r²SCAN run on tetragonal SrCu9Au4 (I4/mcm) finished: r2SCAN plasma frequency = 4.95 eV, ρ(300 K) for 8 nm × 8 nm wire from r2SCAN = 26.1 uOhm cm, electrical resistivity due to phonon scattering at 77 K, calculated with Ziman's formula and the r2SCAN functional = 1.91 uOhm cm, electron transport lifetime τtr at 300 K (Drude model, r2SCAN) = 20.3 fs, r2SCAN relative temperature coefficient of the electron-phonon resistivity, d(ln ρ)/dT, at 300 K = 0.349 % per K, resistivity anisotropy ρ_max/ρ_min (r2SCAN) = 1.30
r²SCAN run on orthorhombic YZn10Al2 (Fmmm) finished: r2SCAN plasma frequency = 5.17 eV, ρ(300 K) for 8 nm × 8 nm wire from r2SCAN = 27.4 uOhm cm, electrical resistivity due to phonon scattering at 77 K, calculated with Ziman's formula and the r2SCAN functional = 3.35 uOhm cm, electron transport lifetime τtr at 300 K (Drude model, r2SCAN) = 10.2 fs, r2SCAN relative temperature coefficient of the electron-phonon resistivity, d(ln ρ)/dT, at 300 K = 0.354 % per K, resistivity anisotropy ρ_max/ρ_min (r2SCAN) = 1.46